Calculated properties

orthorhombic SrAg2TeS (space group Cmcm) / PBEsol (remark: doubtful: the cell and its end members may not have kept one structure) / energy relative to the composition-weighted average of SrAg2Te2 and SrAg2S2 in their I4/mmm forms 6.726 meV atom⁻¹